Simulation summary

Q: What does MACE-MPA-0+D3(BJ) (machine-learned potential) give for Sn2O3 (C2/m) (+1% biaxial strain in the (001) plane)?
A: The E(ε) − E(0) is 0.903 meV/atom and the mean in-plane stress σ∥ (positive = tensile) is 0.944 GPa.

Task: estimate the CHGNet 0.3.0 (machine-learned potential) result for 3C-AlN (uniaxially strained by -3% along [110]).
Answer: E(ε) − E(0) 5.939 meV/atom and σ_uniaxial (tensile > 0) -5.457 GPa

Task: estimate the DFT-HSE06 result for cubic TiS2 (Fd-3m) (-2.25% biaxial strain in the (110) plane).
Answer: E(ε) − E(0) 8.537 meV/atom and mean in-plane stress σ∥ (positive = tensile) -2.645 GPa

Q: What does N12 give for RbAu3Si (R3m, No. 160) ((11-20) biaxial strain, ε = +1%)?
A: The E(ε) − E(0) is 1.168 meV/atom and the mean in-plane stress σ∥ (positive = tensile) is 0.846 GPa.

Task: estimate the DFT (LDA) result for PdSn2 (Fm-3m, No. 225) (uniaxially strained by +3% along [001]) (remark: doubtful).
Answer: E(ε) − E(0) 3.946 meV/atom

Task: estimate the PET-MAD-S 1.6+D3(BJ) (machine-learned potential) result for cubic SrCl2 (-4.5% biaxial strain in (001), no Poisson relaxation).
Answer: E(ε) − E(0) 39.79 meV/atom and mean in-plane stress σ∥ (positive = tensile) -5.627 GPa

Task: estimate the DFT (LDA) result for Pb3O4 (Pbam, No. 55) (uniaxially strained by +4.5% along [010]).
Answer: E(ε) − E(0) 9.148 meV/atom and σ_uniaxial (tensile > 0) 3.911 GPa

Q: What does DFT-PBEsol give for CrSi2 (Fddd, No. 70) ((001) biaxial strain, ε = +3%)?
A: The E(ε) − E(0) is 19.74 meV/atom and the mean in-plane stress σ∥ (positive = tensile) is 8.577 GPa.

Q: What does DFT-r2SCAN give for Ag3AsO4 (P-43n) (+3% biaxial strain in the (001) plane)?
A: The E(ε) − E(0) is 6.638 meV/atom and the mean in-plane stress σ∥ (positive = tensile) is 2.313 GPa.

Q: What does DFT-r2SCAN give for rock-salt SrO ((001) biaxial strain, ε = +1.6%)?
A: The E(ε) − E(0) is 5.293 meV/atom and the mean in-plane stress σ∥ (positive = tensile) is 2.959 GPa.

Q: What does PET-OMat-S (machine-learned potential) give for Li2NaInCl6 (R3) (-2.4% biaxial strain in the (10-10) plane)?
A: The E(ε) − E(0) is 3.494 meV/atom and the mean in-plane stress σ∥ (positive = tensile) is -1.048 GPa.

Q: What does MACE-MPA-0 (machine-learned potential) give for quaternary Heusler MnCoNiSn (F-43m) (+1% biaxial strain in the (001) plane, other dimensions held)?
A: The E(ε) − E(0) is 2.683 meV/atom and the mean in-plane stress σ∥ (positive = tensile) is 3.053 GPa.

Q: What does DFT-r2SCAN give for BaSrCu2S2F2 (P4mm, No. 99) (+2.4% shear, axes [110] and [001])?
A: The E(ε) − E(0) is 1.264 meV/atom and the shear stress is 0.946 GPa.

Task: estimate the DFT (LDA) result for Al2SSe2 (Cc, No. 9) ((010) biaxial strain, ε = +2%).
Answer: E(ε) − E(0) 3.944 meV/atom and mean in-plane stress σ∥ (positive = tensile) 1.397 GPa

Task: estimate the BLYP result for HfSi5C6 (R3, No. 146) ((0001) biaxial strain, ε = +3%).
Answer: E(ε) − E(0) 27.73 meV/atom and mean in-plane stress σ∥ (positive = tensile) 12.16 GPa

Q: What does DFT-PBEsol give for CaCuTeF (P4/nmm, No. 129) (+1.5% biaxial strain in (001), no Poisson relaxation)?
A: The E(ε) − E(0) is 3.394 meV/atom and the mean in-plane stress σ∥ (positive = tensile) is 2.170 GPa.

Q: What does TM give for HfO2 (Pmn21, No. 31) (+1.12% shear, axes [100] and [010])?
A: The E(ε) − E(0) is 0.400 meV/atom and the shear stress is 1.032 GPa.

Task: estimate the DFT (LDA) result for In4AlAs4Sb (R3m) (+1.5% shear strain between [1-100] and [11-20]).
Answer: E(ε) − E(0) 0.601 meV/atom and shear stress 0.472 GPa

Q: What does vdW-DF2 give for O1-NiO2 (P-3m1, No. 164) (uniaxially strained by -0.8% along [1-100]) (remark: doubtful: it relaxed to a cell whose proportions differ from the given one's by over 8%)?
A: The E(ε) − E(0) is 0.645 meV/atom and the σ_uniaxial (tensile > 0) is -2.269 GPa.

Task: estimate the AM05 result for TaAs (I41md, No. 109) (uniaxially strained by +0.5% along [001]).
Answer: E(ε) − E(0) 0.271 meV/atom and σ_uniaxial (tensile > 0) 1.037 GPa

Q: What does DFT-r2SCAN give for Be2Zn3Se4Te (R3m, No. 160) ((11-20) biaxial strain, ε = -2%)?
A: The E(ε) − E(0) is 7.460 meV/atom and the mean in-plane stress σ∥ (positive = tensile) is -2.806 GPa.

Task: estimate the Stillinger-Weber (force field) result for CdZn3Se3Te (Cm, No. 8) (uniaxially strained by +3% along [001]).
Answer: E(ε) − E(0) 5.850 meV/atom and σ_uniaxial (tensile > 0) 2.451 GPa

Q: What does DFT-HSE06 give for GaAlNP (R3m) (-0.5% biaxial strain in the (0001) plane)?
A: The E(ε) − E(0) is 0.584 meV/atom and the mean in-plane stress σ∥ (positive = tensile) is -1.214 GPa.

Task: estimate the SevenNet-l3i5+D3(BJ) (machine-learned potential) result for Mg2ZnN2 (I4/mmm, No. 139) (-3.6% biaxial strain in (100), no Poisson relaxation).
Answer: E(ε) − E(0) 34.05 meV/atom and mean in-plane stress σ∥ (positive = tensile) -13.94 GPa

Task: estimate the rev-vdW-DF2 result for 3R-MoSSe (R3m) (-0.75% biaxial strain in the (0001) plane).
Answer: E(ε) − E(0) 1.732 meV/atom and mean in-plane stress σ∥ (positive = tensile) -1.837 GPa

Q: What does HSE03 give for Mg4CuGa (I422) (+1.5% biaxial strain in the (100) plane) (remark: doubtful)?
A: The E(ε) − E(0) is 0.948 meV/atom.

Q: What does rVV10 give for ordered GeS0.5Se1.5 (Cm, No. 8) ((001) biaxial strain, ε = -3.6%)?
A: The E(ε) − E(0) is 15.20 meV/atom and the mean in-plane stress σ∥ (positive = tensile) is -2.526 GPa.

Task: estimate the r2SCAN+rVV10 result for Cu2CdSiSSe3 (Cm, No. 8) (uniaxially strained by +0.8% along [100]).
Answer: E(ε) − E(0) 0.316 meV/atom and σ_uniaxial (tensile > 0) 0.596 GPa

Q: What does PET-MAD-S 1.6 (machine-learned potential) give for In5AlP4As2 (P3m1) (+2.4% biaxial strain in the (0001) plane, other dimensions held)?
A: The E(ε) − E(0) is 13.76 meV/atom and the mean in-plane stress σ∥ (positive = tensile) is 3.402 GPa.

Task: estimate the PET-OMat-S (machine-learned potential) result for Au3Sn6BiSb2 (C2/m, No. 12) (uniaxially strained by -1.5% along [001]).
Answer: E(ε) − E(0) 1.129 meV/atom and σ_uniaxial (tensile > 0) -0.852 GPa

Task: estimate the DFT-PBEsol result for Cu2Ga2SeTe3 (C2) (-2.4% biaxial strain in the (001) plane).
Answer: E(ε) − E(0) 8.790 meV/atom and mean in-plane stress σ∥ (positive = tensile) -2.352 GPa

Task: estimate the SevenNet-l3i5 (machine-learned potential) result for Co2FeAl (Fm-3m, No. 225) (uniaxially strained by -2.4% along [001]).
Answer: E(ε) − E(0) 0.860 meV/atom and σ_uniaxial (tensile > 0) -1.075 GPa